DFT results

r2SCAN+rVV10 shifted to the HSE06 gap run on TbDyAg2Te4 (space group Cmm2) finished: refractive index n (λ → ∞) = 3.09, electronic part of the relative permittivity (εel) = 9.53, refractive index at 589 nm = 3.77, static electronic birefringence = 0.087, birefringence (λ = 589 nm) = 0.094, threshold energy for direct absorption of 1 per micrometer = 1.90 eV
r2SCAN+rVV10 shifted to the HSE06 gap run on monoclinic C12H14Cl2N2O2 (space group C2/c) finished: refractive index n (λ → ∞) = 1.71, electronic part of the relative permittivity (εel) = 2.92, refractive index at 589 nm = 1.74, static electronic birefringence = 0.261, birefringence (λ = 589 nm) = 0.292, V-number = 32
r2SCAN+U shifted to the HSE06 gap run on triclinic V4O7F5 (space group P1) finished: refractive index n (λ → ∞) = 2.13, electronic part of the relative permittivity (εel) = 4.52, refractive index at 589 nm = 2.26, static electronic birefringence = 0.168, birefringence (λ = 589 nm) = 0.234, threshold energy for direct absorption of 1 per micrometer = 2.21 eV
r2SCAN+rVV10 shifted to the HSE06 gap run on monoclinic InNpBr4 (indium neptunium bromide) (space group C2/c) finished: refractive index n (λ → ∞) = 1.97, electronic part of the relative permittivity (εel) = 3.86, refractive index at 589 nm = 2.03, static electronic birefringence = 0.062, birefringence (λ = 589 nm) = 0.076, V-number = 20
r2SCAN+rVV10 shifted to the HSE06 gap run on orthorhombic WOTe7Cl5 (space group Pcca) finished: refractive index n (λ → ∞) = 3.03, electronic part of the relative permittivity (εel) = 9.18, refractive index at 589 nm = 3.51, static electronic birefringence = 0.236, birefringence (λ = 589 nm) = 0.528, threshold energy for direct absorption of 1 per micrometer = 1.60 eV
r2SCAN shifted to the HSE06 gap run on NaAgBe2F6 (space group C2/c) finished: refractive index n (λ → ∞) = 1.43, electronic part of the relative permittivity (εel) = 2.04, refractive index at 589 nm = 1.44, static electronic birefringence = 0.004, birefringence (λ = 589 nm) = 0.004, V-number = 94
r2SCAN+U shifted to the HSE06 gap run on tetragonal Tl2MnF4 (thallium manganese fluoride) (space group I4/mmm) finished: refractive index n (λ → ∞) = 1.83, electronic part of the relative permittivity (εel) = 3.36, refractive index at 589 nm = 1.87, static electronic birefringence = 0.013, birefringence (λ = 589 nm) = 0.017, V-number = 27
r2SCAN shifted to the HSE06 gap run on HoSeF (space group Pnma) finished: refractive index n (λ → ∞) = 2.24, electronic part of the relative permittivity (εel) = 5.00, refractive index at 589 nm = 2.36, static electronic birefringence = 0.147, birefringence (λ = 589 nm) = 0.163, V-number = 14
r2SCAN+rVV10 shifted to the HSE06 gap run on C36H34O2 (space group P-1) finished: refractive index n (λ → ∞) = 1.92, electronic part of the relative permittivity (εel) = 3.69, refractive index at 589 nm = 2.13, static electronic birefringence = 0.363, birefringence (λ = 589 nm) = 0.726, threshold energy for direct absorption of 1 per micrometer = 2.48 eV
r2SCAN+rVV10 shifted to the HSE06 gap run on triclinic C28H24O4 (space group P-1) finished: refractive index n (λ → ∞) = 1.83, electronic part of the relative permittivity (εel) = 3.36, refractive index at 589 nm = 1.95, static electronic birefringence = 0.326, birefringence (λ = 589 nm) = 0.514, V-number = 6.7
r2SCAN+rVV10 shifted to the HSE06 gap run on C14H12O2Se (space group C2/c) finished: refractive index n (λ → ∞) = 1.82, electronic part of the relative permittivity (εel) = 3.33, refractive index at 589 nm = 1.87, static electronic birefringence = 0.238, birefringence (λ = 589 nm) = 0.263, V-number = 26
r2SCAN shifted to the HSE06 gap run on orthorhombic Y2MgS4 (yttrium magnesium sulfide) (space group Cmc21) finished: refractive index n (λ → ∞) = 2.41, electronic part of the relative permittivity (εel) = 5.82, refractive index at 589 nm = 2.54, static electronic birefringence = 0.065, birefringence (λ = 589 nm) = 0.081, threshold energy for direct absorption of 1 per micrometer = 3.12 eV
r2SCAN shifted to the HSE06 gap run on tetragonal LiAuO2 (lithium gold oxide) (space group I4122) finished: refractive index n (λ → ∞) = 2.33, electronic part of the relative permittivity (εel) = 5.42, refractive index at 589 nm = 2.45, static electronic birefringence = 0.294, birefringence (λ = 589 nm) = 0.354, V-number = 14
r2SCAN+rVV10 shifted to the HSE06 gap run on triclinic C10H18CuN4O14P4 (space group P-1) finished: refractive index n (λ → ∞) = 1.64, electronic part of the relative permittivity (εel) = 2.69, refractive index at 589 nm = 1.66, static electronic birefringence = 0.123, birefringence (λ = 589 nm) = 0.129, V-number = 51
r2SCAN shifted to the HSE06 gap with spin–orbit coupling run on tetragonal Cd3ZnTe4 (cadmium zinc telluride) (space group I-42m) finished: refractive index n (λ → ∞) = 2.71, electronic part of the relative permittivity (εel) = 7.32, refractive index at 589 nm = 3.03, static electronic birefringence = 0.005, birefringence (λ = 589 nm) = 0.016, threshold energy for direct absorption of 1 per micrometer = 1.63 eV
r2SCAN shifted to the HSE06 gap run on orthorhombic LiSrTa2O7H (space group Ama2) finished: refractive index n (λ → ∞) = 1.97, electronic part of the relative permittivity (εel) = 3.88, refractive index at 589 nm = 2.01, static electronic birefringence = 0.019, birefringence (λ = 589 nm) = 0.027, V-number = 31
r2SCAN shifted to the HSE06 gap run on monoclinic Sr2N2S (space group C2/c) finished: refractive index n (λ → ∞) = 2.31, electronic part of the relative permittivity (εel) = 5.34, refractive index at 589 nm = 2.99, static electronic birefringence = 0.545, birefringence (λ = 589 nm) = 1.794, threshold energy for direct absorption of 1 per micrometer = 1.81 eV
r2SCAN shifted to the HSE06 gap run on trigonal Yb3P6O6N8 (space group P-3) finished: refractive index n (λ → ∞) = 1.91, electronic part of the relative permittivity (εel) = 3.63, refractive index at 589 nm = 1.94, static electronic birefringence = 0.032, birefringence (λ = 589 nm) = 0.038, V-number = 34
r2SCAN+rVV10 shifted to the HSE06 gap run on monoclinic MgSb4Se7 (space group C2/m) finished: refractive index n (λ → ∞) = 4.09, electronic part of the relative permittivity (εel) = 16.8, refractive index at 589 nm = 4.39, static electronic birefringence = 1.032, birefringence (λ = 589 nm) = 0.754, threshold energy for direct absorption of 1 per micrometer = 0.97 eV
r2SCAN shifted to the HSE06 gap run on orthorhombic PaSc2IO8 (space group Cmmm) finished: refractive index n (λ → ∞) = 2.27, electronic part of the relative permittivity (εel) = 5.15, refractive index at 589 nm = 2.36, static electronic birefringence = 0.224, birefringence (λ = 589 nm) = 0.241, V-number = 18
r2SCAN shifted to the HSE06 gap run on CuFe(NO)(CN)5 (space group I4mm) finished: refractive index n (λ → ∞) = 1.63, electronic part of the relative permittivity (εel) = 2.66, refractive index at 589 nm = 1.66, static electronic birefringence = 0.139, birefringence (λ = 589 nm) = 0.163, V-number = 27
r2SCAN shifted to the HSE06 gap run on trigonal CuCrS2 (copper chromium sulfide) (space group P3m1) finished: refractive index n (λ → ∞) = 3.31, electronic part of the relative permittivity (εel) = 11.0, refractive index at 589 nm = 4.81, static electronic birefringence = 0.017, birefringence (λ = 589 nm) = 0.506, threshold energy for direct absorption of 1 per micrometer = 1.91 eV
r2SCAN+U shifted to the HSE06 gap run on triclinic InCrBF6 (space group P1) finished: refractive index n (λ → ∞) = 1.56, electronic part of the relative permittivity (εel) = 2.44, refractive index at 589 nm = 1.59, static electronic birefringence = 0.120, birefringence (λ = 589 nm) = 0.146, V-number = 23
r2SCAN+rVV10 shifted to the HSE06 gap run on trigonal POF3 (space group P-3m1) finished: refractive index n (λ → ∞) = 1.40, electronic part of the relative permittivity (εel) = 1.96, refractive index at 589 nm = 1.41, static electronic birefringence = 0.052, birefringence (λ = 589 nm) = 0.053, V-number = 100
r2SCAN+rVV10 shifted to the HSE06 gap run on monoclinic C7H6CuIN4 (space group C2) finished: refractive index n (λ → ∞) = 1.88, electronic part of the relative permittivity (εel) = 3.53, refractive index at 589 nm = 1.95, static electronic birefringence = 0.197, birefringence (λ = 589 nm) = 0.209, V-number = 13
r2SCAN+rVV10 shifted to the HSE06 gap run on Bi2MgS4 (space group Fd-3m) finished: refractive index n (λ → ∞) = 2.89, electronic part of the relative permittivity (εel) = 8.33, refractive index at 589 nm = 3.20, threshold energy for direct absorption of 1 per micrometer = 2.88 eV, calculated absorption onset energy minus bandgap = 0.60 eV, threshold energy for direct absorption of 10 per micrometer = 3.12 eV
r2SCAN shifted to the HSE06 gap run on orthorhombic Lu2Cu2O5 (lutetium copper oxide) (space group Pna21) finished: refractive index n (λ → ∞) = 2.01, electronic part of the relative permittivity (εel) = 4.05, refractive index at 589 nm = 2.07, static electronic birefringence = 0.088, birefringence (λ = 589 nm) = 0.107, V-number = 25
r2SCAN+rVV10 shifted to the HSE06 gap run on monoclinic C12H23NO4 (space group Cc) finished: refractive index n (λ → ∞) = 1.57, electronic part of the relative permittivity (εel) = 2.45, refractive index at 589 nm = 1.58, static electronic birefringence = 0.072, birefringence (λ = 589 nm) = 0.076, V-number = 70
r2SCAN+rVV10 shifted to the HSE06 gap run on monoclinic Ca2PbHgCl8 (calcium lead mercury chloride) (space group P2/m) finished: refractive index n (λ → ∞) = 1.85, electronic part of the relative permittivity (εel) = 3.43, refractive index at 589 nm = 1.90, static electronic birefringence = 0.052, birefringence (λ = 589 nm) = 0.057, V-number = 27
r2SCAN shifted to the HSE06 gap run on orthorhombic Ba4CN4 (space group Pnma) finished: refractive index n (λ → ∞) = 2.37, electronic part of the relative permittivity (εel) = 5.64, refractive index at 589 nm = 2.67, static electronic birefringence = 0.185, birefringence (λ = 589 nm) = 0.192, threshold energy for direct absorption of 1 per micrometer = 2.36 eV
r2SCAN+rVV10 shifted to the HSE06 gap run on triclinic C13H16N2O6 (space group P-1) finished: refractive index n (λ → ∞) = 1.65, electronic part of the relative permittivity (εel) = 2.72, refractive index at 589 nm = 1.68, static electronic birefringence = 0.216, birefringence (λ = 589 nm) = 0.249, V-number = 31
r2SCAN+U+rVV10 shifted to the HSE06 gap run on tetragonal Cs2RbMn2Cl7 (cesium rubidium manganese chloride) (space group I4/mmm) finished: refractive index n (λ → ∞) = 1.72, electronic part of the relative permittivity (εel) = 2.97, refractive index at 589 nm = 1.75, static electronic birefringence = 0.001, birefringence (λ = 589 nm) = 0.002, V-number = 41